First-principles data

Nb3Ni/zirconia gate stack / r2SCAN with HSE06 band edges (remark: a learned potential made the glass; doubtful) / hole barrier: 3.87 eV
Pt3Ga/silica gate stack / r2SCAN with HSE06 band edges (remark: a learned potential made the glass; doubtful) / hole barrier: 4.37 eV